DFT results

alpha-cristobalite SiO₂ (101) surface carrying 4.9 × 10¹⁴ single silanols/cm², band of the antisymmetric deformation of CH3 bonded to C (2 modes per cell) at the reacting site after the step O-H* + SiMe3(OEt) → O-SiMe2(OEt)* + CH4, 1.6 nm² cell / PBEsol (remark: not checked against measurements; the product may have lower forms; rough, from few k-points) / infrared intensity (per cell, summed over both in-plane directions) 7.6 km/mol